Calculated properties

freestanding (001)-oriented Hf0.5Zr0.5O2 thin film 8 cation layers thick, cut from the ferroelectric orthorhombic Pca2_1 phase, polar axis along c, alternating Hf and Zr planes, clean surfaces labeled by the as-cut polarization
functional: r2SCAN+rVV10
remark: not checked against measurements; the film left that phase as it relaxed, and what it became depends on the search
half the slab's total excess 2D stress along the 5.04 Å lattice vector (tensile positive): -0.01 N/m
surface excess stress per side of the slab, at right angles to the 5.04 Å cell axis (negative if compressive): 4.62 N/m
abs. excess shear stress (per face, along the 5.04 Å cell axis): 5.10 N/m